Simulation summary

Formula & Space group & Case & Functional & Remark & Result & measured \\
\hline
PdMoO4 & P-1 & - & r2SCAN+U & - & r2SCAN+U phonon thermal conductivity in the a direction at 300 K from Boltzmann transport theory 10.59 W/(m K); lattice thermal conductivity along the b axis at 300 K (BTE, r2SCAN+U) 12.46 W/(m K); c-axis lattice thermal conductivity at 300 K from the Boltzmann transport equation with r2SCAN+U 10.63 W/(m K); phonon thermal conductivity κ$_{ph}$ in the direction where it is highest, from the Boltzmann equation with r2SCAN+U at 300 K 15.99 W/(m K); mean free path at which the normalized cumulative κ$_{ph}$ reaches 0.5 at 300 K in r²SCAN+U BTE calculations 65.1 nm; orientation-averaged κ$_{ph}$ at 300 K with all elements monoisotopic (Boltzmann transport, r2SCAN with a Hubbard U correction) 12.31 W/(m K) & - \\
CrHf$_2$O$_6$ & P$\bar{1}$ & - & r2SCAN+U & without scattering by spins & r2SCAN+U phonon thermal conductivity in the a direction at 300 K from Boltzmann transport theory 14.87 W/(m K); lattice thermal conductivity along the b axis at 300 K (BTE, r2SCAN+U) 11.26 W/(m K); c-axis lattice thermal conductivity at 300 K from the Boltzmann transport equation with r2SCAN+U 11.39 W/(m K); phonon thermal conductivity κ$_{ph}$ in the direction where it is highest, from the Boltzmann equation with r2SCAN+U at 300 K 15.12 W/(m K); orientation-averaged κ$_{ph}$ at 300 K with all elements monoisotopic (Boltzmann transport, r2SCAN with a Hubbard U correction) 12.28 W/(m K) & - \\
I-copper tungsten sulfide & - & - & full matrix elements in PBEsol, on HSE06's bands & - & electron mobility calculated with full electron–phonon matrix elements 42 cm2/V·s & - \\
O$_8$SnW$_2$ & C2/c & - & r2SCAN+rVV10 & - & average volume per atom 12.5 A^3/atom & - \\
Cl$_6$KMoRb$_2$ & Fm$\bar{3}$m & - & HSE06 with independent particles & - & constringence from HSE06 hybrid-functional bands 34.4; electronic contribution to the relative permittivity from HSE06 bands at the independent-particle level 2.73; HSE06 absorption coefficient at 193 nm 41.05 per μm & - \\
AsPdS & P2$_1$3 & - & DFT (r2SCAN) & - & modulus of elasticity in shear 42 GPa; Young's modulus E 111 GPa & - \\
(10$\bar{1}$) AsNiO$_3$ surface & P1 & - & DFT (r2SCAN) & may be polar & surface energy γ 0.86 J/m2 & - \\
beta-indium monoselenide & - & - & optB86b-vdW & - & crystal density 5.39 g/cm3; signed distance to the hull of all other phases (positive above) -15 meV/atom & density 5.55 g/cm³ (hexagonal) \\
(201) W$_7$Zr surface & P4/mmm & - & DFT (r2SCAN) & - & work function 4.05 eV & - \\
yttrium chromite (YCrO$_3$) & Pnma & - & DFT (r2SCAN) & - & calculated electronic band gap 2.53 eV & - \\
MgHg2CdS4 & I-42m & temperature: 300, mass of: Hg, mass: 112.4 & Boltzmann equation in r2SCAN, with Hg's mass set to 112.4 & - & off-diagonal share of the phonon thermal conductivity at 300 K from r2SCAN Boltzmann transport with one atomic species assigned a different mass 10.53 %; r2SCAN BTE 4ph share of heat-carrying phonon scattering at T = 300 K with mass substitution on one element 38.8 %; phonon mean free path at 50% cumulative lattice thermal conductivity at 300 K (BTE, r2SCAN, one element's mass changed) 31.0 nm; r2SCAN phonon thermal conductivity in the a direction at 300 K from Boltzmann transport theory with one element's mass artificially altered 1.39 W/(m K); κ$_L$ along b at 300 K (r2SCAN, phonon BTE, modified mass for one element) 1.39 W/(m K); κ$_{ph}$ ∥ c (300 K, phonon BTE, DFT-r2SCAN, modified mass for one element) 0.99 W/(m K) & - \\
Cu$_3$Ga$_3$Se$_8$Si & P$\bar{4}$ & - & hybrid DFT (HSE06) & - & calculated electronic band gap 1.99 eV & - \\
HoPt$_3$ & Pm$\bar{3}$m & - & DFT (r2SCAN) & - & r2SCAN-calculated λ × mean-squared phonon energy 45 meV²; logarithmic moment ω$_{log}$ of the Eliashberg spectral function at the r2SCAN level 11.3 meV; depairing critical current density in the clean limit 0.00 MA/cm² & - \\
sodium metasilicate (Na$_2$SiO$_3$) & Cmc2$_1$ & - & hybrid DFT (HSE06) & - & calculated direct band gap 6.06 eV & - \\
Cd2Sn2AsP3 & C2 & temperature: 900, bands: hse06, doping: 19 & Boltzmann transport with scattering in proportion to the density of states (r2SCAN's bands fitted to HSE06's, with spin-orbit coupling) & - & n-type Seebeck coefficient S (10¹⁹ cm⁻³, 900 K, DOS-proportional scattering) -79 μV/K; p-type Seebeck coefficient S (10¹⁹ cm⁻³, 900 K, DOS-proportional scattering) 330 μV/K & - \\
AlO$_6$Sm$_3$ & Cmc2$_1$ & - & hybrid DFT (HSE06) & 4f levels left out & calculated direct band gap 6.00 eV; calculated electronic band gap E$_g$ with SOC included 5.82 eV & - \\
Cr3Si-type HgTi$_3$ & - & - & DFT (r2SCAN) & - & modulus of elasticity in shear 77 GPa; Young's modulus E 191 GPa & - \\
B$_6$CaW$_2$ & Immm & gap: HSE06, wavelength: 365, period: 100, width: 30, height: 150 & Meep, on PBEsol & - & ER of the wire-grid polarizer (WGP) at 365 nm 25.5 dB; WGP transmittance at 365 nm 66 % & - \\
Ca$_2$P$_2$Se$_6$ & P2$_1$/c & - & AMSET without the carriers' screening of phonons (r2SCAN's bands fitted to HSE06's, with spin-orbit coupling) & - & relative contribution of polar optical phonons to hole scattering in the pure crystal at 900 K 96 %; p-type power factor anisotropy at 900 K (AMSET, best-axis peak over worst-axis value at the same doping) 3.0; (S²σ)_max for hole doping along the highest-PF axis (AMSET, T = 900 K) 4.2 μW/(cm K²); σ (p = 10¹⁹ cm⁻³, 900 K, AMSET) 1 S/cm; AMSET-calculated mobility at 900 K for a hole concentration of 10¹⁹ cm⁻³ 1 cm2/V·s & - \\
Gd$_4$NaS$_5$ & I4/m & temperature: 300 & DFT (r2SCAN) & without scattering by electrons or spins; metallic, and in good metals electrons carry most of the heat; the lattice part leaves out scattering by electrons, so may be too high & maximum directional lattice thermal conductivity at 300 K from the Boltzmann transport equation with r2SCAN 31.17 W/(m K); direction-averaged phonon thermal conductivity of the isotopically pure crystal at 300 K from the Boltzmann transport equation with r2SCAN 26.09 W/(m K); κ$_{lat}$ along the a axis at 300 K from the phonon Boltzmann equation in r2SCAN 21.90 W/(m K); lattice thermal cond. κ$_{latt}$ ∥ b (T = 300 K, r2SCAN, Boltzmann eq.) 21.90 W/(m K); c-axis phonon thermal conductivity κ$_{ph}$ at T = 300 K (Boltzmann transport equation, r²SCAN meta-GGA) 31.17 W/(m K) & - \\
AsSc$_3$Te$_3$ & P2$_1$/m & - & DFT (r2SCAN) & - & bulk modulus K 48 GPa & - \\
4H-SnSe2 & P63mc & - & HSE06+D3 & - & formation energy -0.45 eV atom⁻¹ & SnSe2 (P-3m1): formation enthalpy -124.7 kJ/mol (298 K) \\
AlCd$_3$InO$_6$ & R3m & - & hybrid DFT (HSE06) & - & calculated electronic band gap 1.47 eV & - \\
B$_4$MgTa & P6/mmm & - & DFT-PBEsol & - & average volume per atom 9.3 A^3/atom & - \\